Calculated properties

Q: What does DFT (r2SCAN) give for GaPd2Zr (#59)?
A: The avg. Bader vol. (Pd) is 18.5 Å3, the avg. Bader vol. (Zr) is 13.1 Å3 and the avg. Bader vol. (Ga) is 15.1 Å3.

Q: What does DFT (r2SCAN) give for La8CoNiPt2 (P2/m)?
A: The avg. Bader vol. (La) is 30.0 Å3, the avg. Bader vol. (Co) is 29.8 Å3, the avg. Bader vol. (Ni) is 32.0 Å3 and the avg. Bader vol. (Pt) is 39.2 Å3.

Q: What does r²SCAN+rVV10 give for Nb4P2S21 (#5)?
A: The avg. Bader vol. (Nb) is 12.2 Å3, the avg. Bader vol. (P) is 9.8 Å3 and the avg. Bader vol. (S) is 25.9 Å3.

Q: What does DFT (r2SCAN) give for IrNi2Ru2 (#11)?
A: The avg. Bader vol. (Ni) is 10.3 Å3, the avg. Bader vol. (Ru) is 13.3 Å3 and the avg. Bader vol. (Ir) is 15.4 Å3.

Task: estimate the DFT (r2SCAN) result for Ni2Se3 (#163).
Answer: avg. Bader vol. (Ni) 10.6 Å3 and avg. Bader vol. (Se) 22.3 Å3

Task: estimate the r²SCAN+rVV10 result for S8Sn3Te (#166).
Answer: avg. Bader vol. (Sn) 14.5 Å3, avg. Bader vol. (Te) 19.1 Å3 and avg. Bader vol. (S) 27.7 Å3

Q: What does DFT (r2SCAN) give for copper thiophosphate (Cu3PS4) (#31)?
A: The avg. Bader vol. (Cu) is 13.3 Å3, the avg. Bader vol. (P) is 11.5 Å3 and the avg. Bader vol. (S) is 21.4 Å3.

Q: What does r²SCAN+rVV10 give for BaS5Th2 (#14)?
A: The avg. Bader vol. (Ba) is 25.4 Å3, the avg. Bader vol. (Th) is 20.1 Å3 and the avg. Bader vol. (S) is 26.8 Å3.

Q: What does r²SCAN+rVV10 give for O5Rb8 (#12)?
A: The avg. Bader vol. (Rb) is 30.0 Å3 and the avg. Bader vol. (O) is 22.0 Å3.

Task: estimate the DFT (r2SCAN) result for Ru2W (#12).
Answer: avg. Bader vol. (W) 14.0 Å3 and avg. Bader vol. (Ru) 14.5 Å3

Task: estimate the DFT (r2SCAN) result for samarium gallium garnet (Sm3Ga5O12).
Answer: avg. Bader vol. (Sm) 14.5 Å3, avg. Bader vol. (Ga) 8.1 Å3 and avg. Bader vol. (O) 13.0 Å3

Q: What does DFT (r2SCAN) give for AlIrNiTa (#216)?
A: The avg. Bader vol. (Ta) is 12.8 Å3, the avg. Bader vol. (Ni) is 13.4 Å3, the avg. Bader vol. (Ir) is 24.9 Å3 and the avg. Bader vol. (Al) is 6.0 Å3.

Task: estimate the r²SCAN+rVV10 result for C22H20N6NiS4 (P-1).
Answer: avg. Bader vol. (Ni) 13.1 Å3, avg. Bader vol. (C) 10.3 Å3, avg. Bader vol. (N) 18.0 Å3, avg. Bader vol. (H) 6.1 Å3 and avg. Bader vol. (S) 27.6 Å3

Task: estimate the r²SCAN+rVV10 result for AgKScTe3 (#11).
Answer: avg. Bader vol. (K) 22.1 Å3, avg. Bader vol. (Ag) 21.1 Å3, avg. Bader vol. (Sc) 11.7 Å3 and avg. Bader vol. (Te) 43.4 Å3

Task: estimate the DFT (r2SCAN) result for ScNi2B4 (Immm).
Answer: avg. Bader vol. (Sc) 8.4 Å3, avg. Bader vol. (Ni) 10.2 Å3 and avg. Bader vol. (B) 8.2 Å3

Q: What does DFT (r2SCAN) give for Ba9Pt2Au4 (P-3c1)?
A: The avg. Bader vol. (Ba) is 38.3 Å3, the avg. Bader vol. (Pt) is 46.5 Å3 and the avg. Bader vol. (Au) is 49.5 Å3.